Computed values

Crystal  Symmetry  Functional  Remark  Ag$_{3}$SnSb–Cu$_{3}$SnSb mixing energy (P21/m endmembers as reference) [meV atom⁻¹]
Cu3Ag3Sn2Sb2  Pm  PET-OMat-S (machine-learned potential)  doubtful: the cell and its end members may not have kept one structure  21.04